Simulation summary

With RPBE, we obtain for atomic hydrogen on the bare Ir(111) surface (coverage of 0.98 nm⁻²) a min. d(H–Ir), adsorbate H to surface Ir of 1.60 Å.

Calculations on an O atom (bonded to 3 In and 1 Ga; 2.28 Å from the defect) at an O vacancy (charge +2; the missing O was bonded to 3 In and 1 Ga; nearest metals Ga at 2.1 Å, In at 2.3 Å, In at 2.4 Å, In at 2.5 Å and Zn at 3.1 Å) in a-InGaZnO<sub>4</sub> with r2SCAN (remark: not checked against measurements; a learned potential made the glass; includes a lasting rearrangement of the glass; without the cell's charged background, about 0.2 eV higher per unit of positive charge; with the core hole its sign may differ) yield an initial-state ΔBE(O 1s) vs. the O mean in the defect-free film of 0.33 eV and an O 1s binding energy shift in the initial-state approximation, relative to the same atom without the defect of 0.51 eV.

Calculations on the reaction P-O + H2 → P-H + H-O of one molecule with one P-O bond in borophosphosilicate glass with three B and two P to 14 Si (modelled as Si28B6P4O75) (at one 1.56 Å bond picked for a low transition state, with the attacked P bonded to 4 O, and the leaving O to 1 P and 1 Si at an angle of 152° to the bond) with r2SCAN+rVV10 (remark: the glass is a bond-switching model; other bonds change too) yield a zero-point contribution to the energy of reaction (referenced to the isolated molecule and pristine glass) of 0.28 eV.

With ωB97M-V//ωB97X-D3(BJ), we obtain for the gas-phase dissociative electron attachment e⁻ + CH2F2 → CHF2 + H⁻ (remark: not checked against measurements) a thermodynamic threshold energy at 0 K of 3.53 eV.

With LAK on r2SCAN geometries, we obtain for a Ga atom (bonded to 5 O at 1.85 to 2.02 Å) (the 2nd highest in coupling of 3 such) in a-Ga<sub>2</sub>O<sub>3</sub> (quenched sample no. 2, free of defects) (remark: such values missed their lab check; a learned potential made the glass) a nuclear quadrupole coupling constant C_Q of ⁷¹Ga of -12.6 MHz.

Calculations on F on O's site next to a vacancy of Si in Si2N2O (Cmc21) (charge -2, spin 1/2, about C1 symmetry, nucleus: F with 1 Si at 1.58 Å, part of the defect, 3.0 Å from the atom with the most spin) with HSE06 yield a net spin within the atom's Voronoi cell of 0.001 electrons and a spin-up minus spin-down p occupation in the atom's PAW sphere of 0.001 electrons.

With optB88-vdW//rev-vdW-DF2, we obtain for the reaction SiBr3Cl* → SiBr3* + Cl* on Si-terminated tetragonal MoSi2(112) (remark: the same calculation in rev-vdW-DF2 missed its lab check) a barrier height from the adsorbed reactant to the transition state of 0.61 eV and a transition-state energy referenced to the vapor-phase reactant of -0.03 eV.

With rev-vdW-DF2//r2SCAN+rVV10, we obtain for H2S adsorbed on bare InAs(110) (coverage 0.64 per nm², intact) (remark: the same calculation in r2SCAN+rVV10 missed its lab check) a ΔE<sub>ads</sub> (negative means binding) of -0.68 eV.

Calculations on Bi-doped SiGe (F-43m, 8.7×10²⁰ cm⁻³, 3.7% of Si sites substituted) (neutral dopants arranged periodically in an ordered alloy, fixed undoped r2SCAN cell, without spin-orbit interaction) with TASK on r2SCAN geometries (remark: not checked against measurements) yield a dopant-induced VB edge shift (host-core reference) of -0.019 eV, a spectral weight retained by the valence band edge of 98 %, a proportion of the VBM wavefunction residing on Bi of 4.1 %, a CBM shift upon doping, with host-core alignment of -0.103 eV, a CBM spectral weight of 87 % and a Bi-projected weight of the conduction-band edge of 5.9 %.

Calculations on the gas-phase reaction SiH3(NsBu2) + H2O → SiH2(NsBu2)(OH) + H2 with ωB97M(2)//PBE0-D3(BJ) (remark: not checked against measurements; the barrier from the reactants' complex may be much higher) yield an enthalpy of activation at 298 K (one step, relative to separated reactants) of 137.2 kJ/mol.

Calculations on the reaction MoCl5 → MoCl4* + Cl* at a full inhibitor layer of C6H6 (bound by C6H6 → C6H5* + ½ H2; 2.7 per nm²) on bare W(110) (1.48 nm² cell, gas at 10 Pa) with transition-state theory on rev-vdW-DF2//r2SCAN+rVV10 (remark: not checked against measurements; each molecule is taken to wait as the bound ion; from a constrained structure, not a true saddle; the adsorbed precursor is ionized, so this holds only at about one per cell; the inhibitors move aside, over an unknown barrier; the product can fall back, so it assumes a further step that takes 1 s; the rate leaves out the wait in a deeper state, so may be far too fast; the top may be a constrained point on the way into the layer; with estimated vibrations) yield a log10 of the net rate per site in s⁻¹ at 250 °C, for this reaction in the absence of competing ones of -0.7, a log10 of the net rate per site in s⁻¹ at 400 °C, for this reaction in the absence of competing ones of -0.9 and a log10 of the net rate per site in s⁻¹ at 550 °C, for this reaction in the absence of competing ones of -3.1.

Calculations on randomly placed interstitial N atoms in NiSi (Pnma) (3.1 per 100 lattice sites) with PBEsol (remark: a cell changed shape, which a film might not allow) yield a volumetric mass density of 6.04 g cm⁻³ and a volumetric strain with respect to the ideal crystal with an equal number of sites (error bar of at least 0.5 percentage points) of 1.9 %.